Computed values

Within r2SCAN, PdCuZn3 (Pnma) is found to have a nearest neighbours (Cu–Zn) of 2.51 Å and a nearest neighbours (Pd–Zn) of 2.63 Å.
Sc5Pd4Ag (P4/mmm) was studied in r2SCAN, where its nearest neighbours (Sc–Pd) equals 2.85 Å and its nearest neighbours (Sc–Ag) equals 2.95 Å.
Within r2SCAN+rVV10, C30H28N2O4 (P-1) is found to have a nearest neighbours (C–H) of 1.08 Å, a nearest neighbours (C–O) of 1.21 Å, a nearest neighbours (C–C) of 1.38 Å and a nearest neighbours (C–N) of 1.40 Å.
NiRh5Al4 (P4/mmm) was studied in r2SCAN, where its nearest neighbours (Rh–Al) equals 2.53 Å and its nearest neighbours (Ni–Rh) equals 2.56 Å.
Within r2SCAN, La6ScIn (P4/mmm) is found to have a nearest neighbours (La–In) of 3.61 Å, a nearest neighbours (La–La) of 3.61 Å and a nearest neighbours (La–Sc) of 3.62 Å.
BaZnAl2 (R3m) was studied in r2SCAN, where its nearest neighbours (Zn–Al) equals 2.55 Å, its nearest neighbours (Al–Al) equals 2.76 Å and its nearest neighbours (Ba–Al) equals 3.48 Å.
Tc3Te4Cl (P-1) was studied in r2SCAN+rVV10, where its nearest neighbours (Tc–Cl) equals 2.40 Å, its nearest neighbours (Tc–Tc) equals 2.64 Å and its nearest neighbours (Tc–Te) equals 2.67 Å.
SmPSe4 (P-1) was studied in r2SCAN+rVV10, where its nearest neighbours (P–Se) equals 2.16 Å and its nearest neighbours (Sm–Se) equals 2.90 Å.
BaIn3Ga (Cmcm) was studied in r2SCAN, where its nearest neighbours (In–Ga) equals 2.69 Å and its nearest neighbours (Ba–In) equals 3.69 Å.
Within r2SCAN+rVV10, La4BiAsSe2 (P2/m) is found to have a nearest neighbours (La–Se) of 3.05 Å, a nearest neighbours (La–As) of 3.08 Å and a nearest neighbours (La–Bi) of 3.19 Å.
Within r2SCAN, Mg4PdAu2 (R-3m) is found to have a nearest neighbours (Mg–Au) of 2.74 Å and a nearest neighbours (Mg–Pd) of 2.79 Å.
Li2HgInF8 (I-4m2) was studied in r2SCAN, where its nearest neighbours (Li–F) equals 1.83 Å, its nearest neighbours (In–F) equals 2.06 Å and its nearest neighbours (Hg–F) equals 2.11 Å.
Y12Ni5Al (Immm) was studied in r2SCAN, where its nearest neighbours (Ni–Ni) equals 2.44 Å, its nearest neighbours (Y–Ni) equals 2.68 Å and its nearest neighbours (Y–Al) equals 3.33 Å.
Within r2SCAN, Pd2PtCu (Cmcm) is found to have a nearest neighbours (Pd–Cu) of 2.66 Å and a nearest neighbours (Pd–Pt) of 2.68 Å.
Ba2CaAuO6 (Fm-3m) was studied in r2SCAN, where its nearest neighbours (Au–O) equals 1.97 Å, its nearest neighbours (Ca–O) equals 2.23 Å and its nearest neighbours (Ba–O) equals 2.98 Å.
Within r2SCAN, HfNiP (P63/mmc) is found to have a nearest neighbours (Ni–P) of 2.14 Å and a nearest neighbours (Hf–Ni) of 2.80 Å.